Computed values

Within transition-state theory on r²SCAN+rVV10, the reaction O-SbCl2* + H → O-SbCl* + HCl (ligand's removal by a hydrogen atom; following O-H* + SbCl3 → O-SbCl2* + HCl; the grafted Sb is bonded to one O of the surface) on alpha-cristobalite SiO$_{2}$ (101) surface, single silanol coverage 4.9 /nm² (1.63 nm² supercell) (remark: not checked against measurements) is found to have a log10 of the rate of crossing the barrier in s⁻¹ (from the gas at 1 Torr, per free site, 100 °C) of 5.4, a log10 of the rate of crossing the barrier in s⁻¹ (from the gas at 1 Torr, per free site, 200 °C) of 5.4, a log10 of the rate of crossing the barrier in s⁻¹ (from the gas at 1 Torr, per free site, 300 °C) of 5.4 and a log10 of the rate of crossing the barrier in s⁻¹ (from the gas at 1 Torr, per free site, 400 °C) of 5.4.